Calculated properties

formula; symmetry; system; theory; γ_surf [J/m2]
orthorhombic SnMg2GeN4(210) surface; Pmn2_1; -; r²SCAN+rVV10; 1.92
cubic GeAs4Se8(100) surface; F-43m; -; r²SCAN+rVV10; 0.25
orthorhombic Nb2TiC(021) surface; Cmmm; -; r²SCAN+rVV10; 2.72
monoclinic AuPd4B(30-2) surface; C2/m; -; r²SCAN; 1.51
tetragonal SnPd5P(111) surface; P4/mmm; -; r²SCAN; 1.30
cubic Ti3ScO(100) surface; Pm-3m; -; r²SCAN; 1.42
In6Se7; P21/m; (101) surface; r²SCAN+rVV10; 0.42
Ba8Ca7HgMo8F56; P1; (001) surface; r²SCAN+U; 0.49
hexagonal GaHf2C(10-11) surface; P6_3/mmc; -; r²SCAN; 2.20
hexagonal TiZr2N(10-16) surface; P6_3/mmc; -; r²SCAN; 1.78
rhombohedral K2Sn2O3; R-3m; (01-15) surface; r²SCAN+rVV10; 0.59
trigonal Hf2ThN3(10-11) surface; P-3m1; -; r²SCAN; 1.84
monoclinic Ni5Fe(001) surface; C2/m; -; r²SCAN; 2.47
trigonal Zn4MgSe5(11-21) surface; P3m1; -; r²SCAN; 0.46
CoNiSb2; P-3m1; (10-10) surface; r²SCAN; 1.04
monoclinic Al4SrO7(100) surface; C2/c; -; r²SCAN; 1.23
tetragonal SnNa3(100) surface; I4/mmm; -; r²SCAN; 0.37
Be2Ge2AsP3; C2; (001) surface; r²SCAN; 1.10
rhombohedral ZnMgSe2(01-18) surface; R3m; -; r²SCAN; 0.47
triclinic NbS2ICl(001) surface; P-1; -; r²SCAN+rVV10; 0.13
Sc2TiPt3; Immm; (112) surface; r²SCAN; 1.56
LaMgNi8B2; P6/mmm; (10-10) surface, no spin; r²SCAN; 1.98
tetragonal GaNiHf4(211) surface; P4/mcc; -; r²SCAN; 1.94
RbBiSiS4; P21/c; (001) surface; r²SCAN; 0.17
Pb23CdO24; Amm2; (102) surface; r²SCAN+rVV10; 0.40
orthorhombic Mo3Ti3B4(011) surface; Amm2; -; r²SCAN; 3.58
MnRh4In3; P4/mmm; (111) surface; r²SCAN+rVV10; 2.10
cubic V4Mn3GdO12(110) surface; Im-3; -; r²SCAN+rVV10; 1.70
rhombohedral Zr3HfO(3-1-21) surface; R-3; -; r²SCAN; 1.99
Ni7PtSi8; P-1; (010) surface, no spin; r²SCAN; 1.86
In2Ni3Se2 shandite(0001) surface; -; non-spin-polarized; r²SCAN; 0.46
orthorhombic Ni2Co2GdB(100) surface; Cmmm; -; r²SCAN; 2.15